{"compound": "CoCu3", "space_group": "P4/nmm", "method": "r2SCAN+rVV10", "density of states within about 0.2 eV of the Fermi energy [states/eV per atom]": 0.411, "electron spin polarization in an energy window around EF [%]": -34.84}
{"compound": "La2Pd2Au3", "space_group": "C2/m, monoclinic", "system": "(010) plane strained biaxially by +1.5%, remaining dimensions unchanged", "method": "r2SCAN", "density of states within about 0.2 eV of the Fermi energy [states/eV per atom]": 0.421, "total energy per atom referenced to zero strain [meV/atom]": 6.053, "average in-plane stress (tensile positive) [GPa]": 2.896}
{"compound": "HfIrSi5", "space_group": "P4/mmm, tetragonal", "system": "lattice fixed to that of HfIrGa5", "method": "MS-PBEl", "density of states within about 0.2 eV of the Fermi energy [states/eV per atom]": 0.637}
{"compound": "Bi2RuFeO6", "space_group": "C2/m, monoclinic", "method": "TPSS", "density of states within about 0.2 eV of the Fermi energy [states/eV per atom]": 0.476, "electron spin polarization in an energy window around EF [%]": -52.96, "highest spin moment of any atom [μ_B]": 3.141}
{"compound": "ditantalum silicide (Ta2Si)", "space_group": "I4/mcm, tetragonal", "system": "ε_[100] = -0.8%, uniaxial", "method": "r2SCAN", "density of states within about 0.2 eV of the Fermi energy [states/eV per atom]": 0.499, "total energy per atom referenced to zero strain [meV/atom]": 0.835, "uniaxial normal stress (compression negative) [GPa]": -1.988}
{"compound": "VCr", "space_group": "Imma, orthorhombic", "method": "HSE06", "density of states within about 0.2 eV of the Fermi energy [states/eV per atom]": 0.488, "average vF [10⁵ m/s]": 5.799, "shear modulus (VRH average) [GPa]": 92.25, "modulus of elasticity (Hill average) [GPa]": 246.1, "Hill-averaged Poisson ratio": 0.334, "isotropic aggregate VP [km s⁻¹]": 7.207}
{"compound": "La2Mo2C3", "space_group": "C2/m, monoclinic", "method": "PBEsol", "density of states within about 0.2 eV of the Fermi energy [states/eV per atom]": 0.390}
{"compound": "Ir2PbGa2", "space_group": "P63/mmc", "method": "PBEsol", "density of states within about 0.2 eV of the Fermi energy [states/eV per atom]": 0.393, "shear modulus (VRH average) [GPa]": 34.85, "modulus of elasticity (Hill average) [GPa]": 96.22, "elastic stiffness c11 [GPa]": 151.2, "elastic stiffness c12 [GPa]": 114.6, "elastic stiffness c13 [GPa]": 122.8}